Computed values

With r2SCAN+rVV10, we obtain for C₁₈H₁₇N₃O (space group P2₁/m) a field gradient Vzz (O) of -13.4 ×10²¹ V/m², a field gradient's asymmetry (O) of 0.60, a quadrupole coupling size (O) of 8.30 MHz and a highest NQR line (O) of 2.34 MHz.
With DFT (r2SCAN), we obtain for the francium silver bismuth fluoride Fr₂AgBiF₆ (space group Fm-3m) a field gradient Vzz (Fr) of 0.00 ×10²¹ V/m², a field gradient Vzz (Ag) of 0.00 ×10²¹ V/m², a field gradient Vzz (Bi) of 0.00 ×10²¹ V/m², a field gradient Vzz (F) of 6.58 ×10²¹ V/m² and a field gradient's asymmetry (F) of 0.00.